Simulation summary

Q: What does r2SCAN+D3(BJ) give for α-CO (P213)?
A: The volume is 20 Å³/atom.

Q: What does r2SCAN+rVV10 give for Ru2 V3 (C2/m, no. 12)?
A: The volume is 13 Å³/atom.

Q: What does DFT-PBEsol give for Cr2 Mo4 Nb3 (P-3m1, no. 164)?
A: The volume is 15 Å³/atom.

Task: estimate the r2SCAN+D3(BJ) result for Se1 V2 (P4/nmm, no. 129).
Answer: volume 15 Å³/atom